{"compound": "bare Ru(0001) versus hydroxylated monoclinic ZrO2(-111), with 4.5 bridging OH per nm²", "system": "initial uptake of bis(acetylacetonato)dicarbonylruthenium with no inhibitor, precursor pressure of 10 Pa", "method": "transition-state theory on rev-vdW-DF2//r2SCAN+rVV10 (no better than guessing on published processes)", "remark": "this method missed its lab check on sticking probabilities; first steps on ideal surfaces, not a film's selectivity; the limits are for a further step that takes 1 s or no time; this approach missed its lab check on selectivity; uptake on Ru(0001) may be too high; uptake on ZrO2 may be too high", "lower bound on the base-10 logarithm of the uptake rate on Ru(0001) relative to ZrO2 at 150 °C": 0.0, "lower bound on the base-10 logarithm of the uptake rate on Ru(0001) relative to ZrO2 at 350 °C": 5.7, "upper end of the range of log10(rate on Ru(0001) / rate on ZrO2) for uptake at 150 °C": 4.9, "upper end of the range of log10(rate on Ru(0001) / rate on ZrO2) for uptake at 350 °C": 8.6}